compound & system & method & remark & result \\
\hline
reaction Ru(dmpd)2* → Ru(dmpd)* + dmpd* on Ru(10-15) precovered with 1.2 dmpd per nm² & 1.69 nm² cell, dmpd: 2,4-dimethylpentadienyl & rev-vdW-DF2 & this method missed its lab check on clean surfaces' barriers; an adsorbed state may be short-lived; a lower path may have been missed; the saddle is mainly another motion than the bond's breaking; DFT didn't follow the whole path & reaction barrier measured from the adsorbed reactant 0.32 eV \\
Rh(acac)3(ads) → Rh(CH$_3$C(O)CHC(CH$_2$)O)(acac)2(ads) + H(ads) on Al-precovered Rh(211) (5.6 Al/nm²) & 1.78 nm² cell, acac: acetylacetonate & RPBE//rev-vdW-DF2 & the reactant is unbound in this method, so this means little & reaction barrier measured from the adsorbed reactant 0.51 eV \\
the reaction Al(C2H5)3* → Al(C2H5)2* + C2H5* on Al-terminated θ-CuAl2(001) precovered with 6.2 I per nm² & 1.46 nm² cell & rev-vdW-DF2 & this method missed its lab check on clean surfaces' barriers & reaction barrier measured from the adsorbed reactant 1.19 eV; E$_{TS}$ − E(gas-phase reactant) 0.55 eV \\
the reaction SiHCl3* → SiCl3* + H* on Si-terminated tetragonal MoSi2(112) precovered with 3.6 (Cp) per nm² & 1.65 nm² cell & r2SCAN+rVV10//rev-vdW-DF2 & the same calculation in rev-vdW-DF2 missed its lab check on clean surfaces' barriers; the barrier may be too high, as the path starts above the reactants' lowest state; the layer rearranges into a higher form than its reference, and a lower one may exist; the search may have missed a lower arrangement of the layer; the barrier may be too low, as DFT didn't follow the whole path & reaction barrier measured from the adsorbed reactant 1.93 eV; E$_{TS}$ − E(gas-phase reactant) 1.56 eV \\
CH$_3$CH$_2$I* → CH$_2$CH$_2$I* + H* on Ir(111) precovered with 7.8 Cl/nm² & surface cell area 1.03 nm² & RPBE//rev-vdW-DF2 & the barrier may be too high, as the path starts above the reactants' lowest state; the layer rearranges into a higher form than its reference, and a lower one may exist; the search may have missed a lower arrangement of the layer; the reactant is unbound in this method, so this means little & reaction barrier measured from the adsorbed reactant 1.26 eV \\
the reaction Ru(Me-amd)2(CO)2* → Ru(CH3NC(CH3)NCH2)(Me-amd)(CO)2* + H* on Al-terminated RuAl(100) precovered with 14.9 Al per nm² & 1.61 nm² cell, Me-amd: N,N'-dimethylacetamidinate & optB88-vdW//rev-vdW-DF2 & the same calculation in rev-vdW-DF2 missed its lab check on clean surfaces' barriers; the surface itself rearranges; the layer is metastable & reaction barrier measured from the adsorbed reactant 1.54 eV; E$_{TS}$ − E(gas-phase reactant) -0.99 eV \\
reaction Mo((CH3)3CN)2(N(CH3)2)2* → Mo((CH3)3CN)2(CH3NCH2)(N(CH3)2)* + H* on Mo(321) precovered with 7.8 H per nm² & surface cell area 1.67 nm² & rev-vdW-DF2 & this method missed its lab check on clean surfaces' barriers & reaction barrier measured from the adsorbed reactant 0.71 eV; E$_{TS}$ − E(gas-phase reactant) -3.41 eV \\
surface reaction SiClOCH(CH$_3$)$_2$* → CH$_3$CH(CH$_3$)O* + SiCl* on C54 TiSi$_2$(131) (Si/Ti termination, a < b < c setting) & - & RPBE//rev-vdW-DF2 & - & reaction barrier measured from the adsorbed reactant 0.38 eV \\
reaction Sc(Me-amd)Cp2* → ScCp2* + Me-amd* on Al/Sc-terminated Al3Sc(111) precovered with 6.9 CH3 per nm² & 2.03 nm² cell, Me-amd: N,N'-dimethylacetamidinate & RPBE//rev-vdW-DF2 & the layer rearranges into a higher form than its reference, and a lower one may exist; DFT didn't follow the whole path; the reactant is unbound in this method, so this means little & reaction barrier measured from the adsorbed reactant 4.28 eV \\
fragmentation CH$_3$NH(a) → CH$_3$(a) + NH(a) on (210)-oriented HfSi with silicon termination (axis convention b < c < a) & - & r2SCAN+rVV10//rev-vdW-DF2 & the same calculation in rev-vdW-DF2 missed its lab check & reaction barrier measured from the adsorbed reactant 1.34 eV \\
reaction Ni(tmeda)Cl2* → Ni(CH3N(CH2)CH2CH2N(CH3)CH3)Cl2* + H* on Al/Ni-terminated NiAl(110) precovered with 3.0 CH3CH(CH2)CH3 per nm² & 1.64 nm² cell, tmeda: tetramethylethylenediamine & optB88-vdW//rev-vdW-DF2 & the same calculation in rev-vdW-DF2 missed its lab check on clean surfaces' barriers; the barrier may be far too high, as the path may not begin at the reactant's lowest pose; the barrier may be too low, as DFT didn't follow the whole path & reaction barrier measured from the adsorbed reactant 1.96 eV; E$_{TS}$ − E(gas-phase reactant) 0.36 eV; E$_{TS}$(covered) − E$_{TS}$(clean), both relative to the gas phase 0.69 eV \\
SiF$_2$* ⟶ SiF* + F* on the Si-terminated ZrSi$_2$(021) surface (c < a < b) & - & rev-vdW-DF2 & this method missed its lab check; the barrier may be too low, as DFT didn't follow the whole path & reaction barrier measured from the adsorbed reactant 0.60 eV; E$_{TS}$ − E(gas-phase reactant) -1.49 eV \\
reaction Si2Cl6* → 2 SiCl3* on Si-terminated CoSi2(111) precovered with 2.7 (EtCp) per nm² & surface cell area 1.49 nm² & rev-vdW-DF2 & this method missed its lab check on clean surfaces' barriers; only an estimate, as no saddle converged & reaction barrier measured from the adsorbed reactant 2.67 eV; E$_{TS}$ − E(gas-phase reactant) 2.24 eV \\
the reaction Ti(CH3)Cl3* → TiCl3* + CH3* on Al-terminated Al3Ti(110) precovered with 3.6 CH3CH(CH2)CH3 per nm² & 1.4 nm² cell & r2SCAN+rVV10//rev-vdW-DF2 & the same calculation in rev-vdW-DF2 missed its lab check on clean surfaces' barriers; the barrier may be too high, as the path starts above the reactants' lowest state; the layer rearranges into a higher form than its reference, and a lower one may exist; a lower path may have been missed; DFT didn't follow the whole path & reaction barrier measured from the adsorbed reactant 1.05 eV; E$_{TS}$ − E(gas-phase reactant) 0.50 eV \\
AlH(CH$_3$)I(ads) → AlH(CH$_3$)(ads) + I(ads) on Al/Cu-terminated η2-CuAl(001) in the b < c < a axis setting & - & rev-vdW-DF2 & this method missed its lab check & reaction barrier measured from the adsorbed reactant 0.23 eV; E$_{TS}$ − E(gas-phase reactant) -1.96 eV \\
reaction Ni(dmap)2* → Ni(CH3N(CH3)CH2C(CH3)O)(dmap)* + H* on Ni/Si-terminated NiSi(111) precovered with 1.3 dmap per nm² & 1.54 nm² cell, dmap: 1-dimethylamino-2-propoxide & optB88-vdW//rev-vdW-DF2 & the same calculation in rev-vdW-DF2 missed its lab check on clean surfaces' barriers; the barrier may be far too high, as the path may not begin at the reactant's lowest pose & reaction barrier measured from the adsorbed reactant 2.30 eV; E$_{TS}$ − E(gas-phase reactant) -2.37 eV \\